Calculated properties

Task: estimate the HSE06 ΔSCF on r²SCAN+rVV10 geometries result for a surface Zn atom (bonded to 3 O, and to I of the adsorbate; 0.1 Å below the adsorbate-free surface's top heavy atom; one of 2 alike) beside reacted SiH2I2 (split into H2ISi (on O and Zn) and I (on Zn)) on bare wurtzite ZnO(10-10) (coverage 0.75 per nm²) (remark: its lab check passed, but had no case like this; its calibration, in a metal, may not carry over; other products may be lower).
Answer: Zn 2p3/2 binding energy (referenced to the vacuum level of the adsorbate-free surface, calibrated to one measured line) 1026.92 eV